With ωB97M-V//ωB97X-D3(BJ), we obtain for the gas-phase dissociation SnH2F⁺ → SnHF⁺ + H (remark: not checked against measurements) a dissociation energy at 0 K of 2.86 eV.